Q: What does MACE-MPA-0 (machine-learned potential) give for ordered In$_{0.5}$Al$_{0.5}$P$_{0.25}$Sb$_{0.5}$As$_{0.25}$ [Cmm2]?
A: The atomic volume is 28.5 Å³ per atom.

Task: estimate the r2SCAN meta-GGA result for the (010) surface of Sr3In4Al2 [C2/m] (9.7 Å film).
Answer: N(E) within ~0.2 eV of E$_F$ 0.616 states/eV per atom

Q: What does rMS-RPBEl give for the (110) surface of In6P2As3Sb [P2/m] (10.3 Å film)?
A: The work function is 4.19 eV.

Task: estimate the GGA-PBEsol result for the (100) facet of Ba$_2$Sc$_2$Sb$_2$P [I4/mmm] (12.3 Å thick film).
Answer: surface formation energy 0.69 J/m²

Task: estimate the HISS result for the (001) facet of Ga$_4$SiO$_8$ [C2/m] (15.1 Å thick film).
Answer: E$_{vac}$ − E$_{VBM}$ 8.45 eV

Q: What does AM05 give for ordered ZrNbTa$_2$Si$_{1.5}$Ge$_{0.5}$ [I4mm] (remark: doubtful: it includes the strain energy of another functional's geometry)?
A: The E$_f$ is -0.61 eV atom⁻¹.

Task: estimate the GGA-PBEsol result for Ge substituting for Ga in NbPt9Ga2 [P4/mmm] (1 in 4).
Answer: substitutional energy 0.80 eV

Task: estimate the HISS result for ZrRu$_2$Ge$_2$ [I4/mmm].
Answer: N(E) within ~0.4 eV of E$_F$ 0.246 states/eV per atom, G$_{Hill}$ 78.37 GPa, VRH Young's modulus 208.0 GPa, elastic stiffness coefficient c$_{11}$ 300.3 GPa, elastic stiffness coefficient c$_{12}$ 152.1 GPa and elastic stiffness coefficient c$_{13}$ 143.8 GPa